MnGaAlSe4 in R3m, No. 160 by PBE+D3(BJ) -> atomic volume 23.2 Å³/atom
TaGe2Sb in R3m, No. 160 by DFT-PBEsol -> a 3.673 Å, c 20.72 Å, ρ_calc 9.219 g/cc, mean distance to the closest neighbouring atom 2.637 Å, shortest nearest-neighbor distance 2.547 Å
Co2Pd, thin film exposing the (110) face, about 7 Å thick ({100} on the underlying cubic axes) by DFT-PBEsol -> total magnetic moment per atom 1.32 μB per atom
ordered Hf0.5Zr0.5O2(010) surface in P21/c, No. 14, 9.7 Å film by SevenNet-0+D3(BJ) (machine-learned potential) -> E_surf 1.48 J/m^2
LaScAl2O6(100) surface in Imm2, No. 44, 10.6 Å film by hybrid DFT (HSE06) (remark: doubtful: the cells may differ in a second way, such as a distortion that only some of them made, so their differences needn't come from the stated change) -> calculated direct gap Eg,dir 4.911 eV
Pb5SSe4 in Immm, (010) surface, 6.2 Å film by DFT-PBE -> mean distance to the closest neighbouring atom 2.808 Å, slab thickness between the outermost nuclei 3.209 Å, shortest nearest-neighbor distance 2.698 Å
ordered Hf0.5Ti0.5S2 in P2/m, No. 10, 2D form, 3 layers by PET-OMat-S+D3(BJ) (machine-learned potential) -> cleaving energy 0.47 J/m^2
LiInO2(100) surface in I41/amd, No. 141, 10.8 Å film by DFT-PBE (remark: doubtful: it includes the strain energy of another functional's geometry) -> E_surf 0.62 J/m^2